Simulation summary

GaF3(01-12) at its fivefold site, reaction Ga* + 3 F* + 3 HCl(g) → Ga vacancy + GaCl3(g) + 3 HF(g) at a top Ga atom (originally bonded to 5 F), 2.01 nm² slab cell; r²SCAN+rVV10 (remark: this method missed its lab check on which materials etch); total reaction energy per atom removed: 3.61 eV
Cu2O(100) slab with 5.6 bridge-bonded OH per nm² (native Cu oxide model), trimethylaluminium adsorbed, at a gas pressure of 10 Pa, in a 1.43 nm² simulation cell; transition-state theory on HSE06-D3(BJ)//r²SCAN+rVV10 (remark: not checked against measurements); common logarithm of the fraction of sites occupied by the intact molecule at equilibrium at 250 °C, disregarding reactions: -0.3
hydroxylated bixbyite In2O3(111), with 3.4 bridging OH per nm², after adsorbing 3.4 HCl per nm², 1.78 nm² cell; r²SCAN+rVV10 (remark: a rebuilt layer, which a real surface needn't reach; from a provisional projection); ⟨ICOHP⟩ of intact In–O back bonds, before modification, surface In sites taking up 1 added Cl: -3.60 eV; ⟨ICOHP⟩ of intact In–O backbonds, after modification, surface In with 1 added Cl: -3.42 eV
Mo(110)-(2×1)-O (θ = 1/2, 3-fold hollow sites), C atom (bonded to 3 H and N; one of 8 alike) of intact adsorbed Zr(NMe2)4, areal coverage of 0.89 per square nanometer; r²SCAN ΔSCF on r²SCAN+rVV10 geometries (remark: its lab check passed, but had no case like this; partly dissociated, with a bond stretched by over 18%); C 1s core-level binding energy relative to E_F (calibrated against one experimental peak): 285.27 eV